{"compound": "Ca4MgCu", "space_group": "F-43m", "method": "r2SCAN", "atomic volume [Å^3/atom]": 32.2}
{"compound": "MnCrTi(PO4)3", "space_group": "R3c", "method": "r²SCAN+U", "atomic volume [Å^3/atom]": 12.2}
{"compound": "Rb3LuSb2O6", "space_group": "P-3m1", "method": "r2SCAN", "atomic volume [Å^3/atom]": 19.8}
{"compound": "Ba6PdPtIn", "space_group": "P312", "method": "r2SCAN", "atomic volume [Å^3/atom]": 48.7}